Crystal & Symmetry & Case & Theory & Remark & Result \\
\hline
TaW & Pmm2 & - & SCAN & doubtful: the average over energy may be far from the value at the Fermi level itself, and can even change the other way & DOS within ~0.2 eV of EF 0.841 states/eV per atom \\
Mg2HfTaN4 & P2/m & - & r2SCAN & - & DOS within ~0.2 eV of EF 0.193 states/eV per atom \\
Ta3Si & Pm-3m & - & LDA & - & DOS within ~0.2 eV of EF 0.963 states/eV per atom; average vF 3.161 10⁵ m/s \\
HfZrN2 & P4/mmm & - & HSE06 & - & DOS within ~0.2 eV of EF 0.269 states/eV per atom; average vF 11.09 10⁵ m/s \\
Ta5Cr & P4/mmm & - & r2SCAN+rVV10 & - & DOS within ~0.2 eV of EF 1.185 states/eV per atom \\
Pt2Au & P-3m1 & - & AM05 & - & DOS within ~0.2 eV of EF 1.192 states/eV per atom; average vF 4.053 10⁵ m/s; Drude ħω_p (rms average over x, y and z) 6.910 eV; unscreened plasma energy in the basal plane 7.298 eV; intraband plasma frequency ωp (E ∥ c) 6.059 eV; ⟨ρλ⟩ (orientational average) 5.684 10⁻¹⁶ Ω m² \\
LaZrPt2Ge2 & P-3m1 & - & rev-vdW-DF2 & - & DOS within ~0.2 eV of EF 0.518 states/eV per atom \\
Mg6AuZn & I4/mmm & - & optB88-vdW & - & DOS within ~0.2 eV of EF 0.353 states/eV per atom \\
Ru2IrNi2Al5 & P4mm & +3% uniaxial strain along [100] & SCAN & - & DOS within ~0.2 eV of EF 0.393 states/eV per atom \\
Ta5Ni2 & I4/mmm & - & HISS & - & DOS within ~0.2 eV of EF 0.706 states/eV per atom \\
ScAg2Si2 & I4/mmm & - & HSE06 & - & DOS within ~0.2 eV of EF 0.200 states/eV per atom; G_VRH 43.38 GPa; aggregate Young's modulus Y (VRH) 114.7 GPa; second-order elastic constant C11 142.1 GPa; second-order elastic constant C12 91.12 GPa; second-order elastic constant C13 79.61 GPa \\
CoTeI & Pmmn & +2.4% uniaxial strain along [100] & r2SCAN+rVV10 & - & DOS within ~0.2 eV of EF 0.336 states/eV per atom; energy difference ΔE with respect to the unstrained lattice 5.417 meV/atom; axial stress under uniaxial loading (tensile positive) 2.767 GPa \\
Ba2AuCuAl6 & R-3m & - & PBEsol & - & DOS within ~0.2 eV of EF 0.363 states/eV per atom; G_VRH 30.38 GPa; aggregate Young's modulus Y (VRH) 78.16 GPa; second-order elastic constant C11 119.4 GPa; second-order elastic constant C12 41.54 GPa; second-order elastic constant C13 31.57 GPa \\
MnGa & P213 & at 15 GPa & HSEsol & - & DOS within ~0.2 eV of EF 0.365 states/eV per atom; spin polarization around the Fermi energy -66.95 %; largest atomic spin magnetic moment 3.442 μB \\
MgTi2Sn & P4/mmm & - & HSE12s & - & DOS within ~0.2 eV of EF 0.605 states/eV per atom; average vF 4.274 10⁵ m/s \\
Y4N3 & Pm-3m & - & optB88-vdW & - & DOS within ~0.2 eV of EF 0.366 states/eV per atom \\
YScCdAg & P4mm & - & TPSS & - & DOS within ~0.2 eV of EF 1.013 states/eV per atom; average vF 2.889 10⁵ m/s \\
PtNiSi & P3m1 & +1.2% uniaxial strain along [1-100] & r2SCAN & - & DOS within ~0.2 eV of EF 0.372 states/eV per atom; Drude ħω_p (rms average over x, y and z) 5.359 eV; ⟨ρλ⟩ (orientational average) 11.59 10⁻¹⁶ Ω m²; energy difference ΔE with respect to the unstrained lattice 1.118 meV/atom; axial stress under uniaxial loading (tensile positive) 2.243 GPa \\
Pd4PtAg4 & I4/mmm & +2% uniaxial strain along [001], other dimensions held & HSE06 & - & DOS within ~0.2 eV of EF 0.364 states/eV per atom; energy difference ΔE with respect to the unstrained lattice 3.405 meV/atom; axial stress under uniaxial loading (tensile positive) 3.164 GPa \\
Mo2Cu & I4/mmm & on the lattice of Mo2Al & r2SCAN-L & - & DOS within ~0.2 eV of EF 1.016 states/eV per atom; average vF 3.092 10⁵ m/s \\
NiAlGe & F-43m & +0.8% uniaxial strain along [110] & HSEsol & - & DOS within ~0.2 eV of EF 0.266 states/eV per atom; average vF 11.27 10⁵ m/s; energy difference ΔE with respect to the unstrained lattice 0.221 meV/atom; axial stress under uniaxial loading (tensile positive) 1.043 GPa \\
Ti3Mo2Pt & P4/mmm & at 4 GPa & rev-vdW-DF2 & - & DOS within ~0.2 eV of EF 0.990 states/eV per atom \\
WAu5 & R32 & - & r2SCAN & doubtful: the cells may be in different spin or electronic states, so their differences needn't come from the stated change & DOS within ~0.2 eV of EF 0.810 states/eV per atom; Drude ħω_p (rms average over x, y and z) 3.044 eV; unscreened plasma energy in the basal plane 2.869 eV; intraband plasma frequency ωp (E ∥ c) 3.368 eV; ⟨ρλ⟩ (orientational average) 15.12 10⁻¹⁶ Ω m²; basal-plane ρλ 18.48 10⁻¹⁶ Ω m² \\
W6AlSi & Pm-3 & - & r2SCAN+SOC & - & DOS within ~0.2 eV of EF 0.434 states/eV per atom \\